Simulation summary

crystal; space group; functional; atomic volume [Å^3/atom]
tetragonal Rb2MgHgBr6; P4/m, #83; r2SCAN; 31.9